1. HfCo2P2 (P-3m1): DFT-r2SCAN density of states within about 0.2 eV of the Fermi level 0.738 states/eV per atom
2. Hf2N (Pnnm): optB88-vdW density of states within about 0.2 eV of the Fermi level 0.444 states/eV per atom
3. HfNi2Ti (11-20) surface (R-3m, rhombohedral), 4.1 Å film: HSEsol density of states within about 0.2 eV of the Fermi level 0.589 states/eV per atom
4. In2Pd3Zn (P4/mmm, tetragonal): DFT (LDA) density of states within about 0.2 eV of the Fermi level 0.355 states/eV per atom